- Si–H bond scission by HF(aq) in the SiH(SiH<sub>3</sub>)<sub>2</sub>–H cluster model of Si, with 2 extra explicit water molecules and 1 M etchant, via an associative route: LC-ωPBE-D3(BJ)/SMD//B3LYP-D4 (remark: this method missed its lab check; the change with temperature is unreliable) log₁₀(k<sub>TST</sub>/s⁻¹) per bond (80 °C, [etchant] = 1 M) -6.7